Ca2Hg3Ge (space group R-3m); PBEsol; energy of formation -0.40 eV per atom
BaHgTe2 (space group R-3m); PBE; energy of formation -0.75 eV per atom
ordered CdS0.75Se0.25 (space group P3m1); MACE-MPA-0 (machine-learned potential); energy of formation -0.64 eV per atom
CoPt2Ni (space group Pmmm); revTPSS (remark: doubtful: it includes the strain energy of another functional's geometry); energy of formation -0.08 eV per atom
InGaTe3 (space group P63/mmc); PET-MAD-S 1.6 (machine-learned potential); energy of formation -0.18 eV per atom
InNaO (space group P-42m); PBEsol; energy of formation -0.72 eV per atom
CdSn5O6 (space group P4mm); PBE+D3(BJ); energy of formation -1.23 eV per atom
Mg4RhNi6P6 (space group Im-3m); PBE; energy of formation -0.60 eV per atom
Ag2NiO2F (space group P-3m1); PBE+U; energy of formation -0.87 eV per atom
SrAl2TiO6 (space group I-42m); LAK (remark: doubtful: it includes the strain energy of another functional's geometry); energy of formation -3.10 eV per atom
HfNbC2 (space group P4/mmm); PBEsol; energy of formation -0.84 eV per atom
Ge3S5Se (space group P3m1); r2SCAN+D3(BJ)-ATM+SOC (remark: doubtful: it includes the strain energy of another functional's geometry); energy of formation -0.30 eV per atom
rutile GeO2 (space group P42/mnm); LDA; energy of formation -1.99 eV per atom [lab value: formation enthalpy -580 kJ/mol (tetragonal, 298 K)]
Pb4Ga (space group I4/mmm); PET-MAD-S 1.6 (machine-learned potential); energy of formation 0.07 eV per atom
TiMoN2 (space group P63/mmc); WC; energy of formation -1.38 eV per atom
Ag5CuSn2 (space group Pmm2); PBEsol; energy of formation -0.02 eV per atom
Ba2ZrSnO6 (space group P4/mmm); r2SCAN (remark: doubtful: it includes the strain energy of another functional's geometry); energy of formation -3.10 eV per atom
HfWTi2O8 (space group Cmmm); rSCAN (remark: doubtful: it includes the strain energy of another functional's geometry); energy of formation -3.12 eV per atom
beta-tin nitride (space group P63/m); PET-MAD-S 1.6 (machine-learned potential); energy of formation 0.20 eV per atom
InGaNAs (space group R3m); LAK (remark: doubtful: it includes the strain energy of another functional's geometry); energy of formation -0.26 eV per atom
MgFeGe (space group P-62m); SevenNet-0 (machine-learned potential); energy of formation -0.22 eV per atom
MgIn2GeO6 (space group R3); PBEsol; energy of formation -1.94 eV per atom
HfTi2SnO8 (space group Imm2); SevenNet-0 (machine-learned potential); energy of formation -2.82 eV per atom
Al3P2As (space group P3m1); PBE+D3; energy of formation -0.62 eV per atom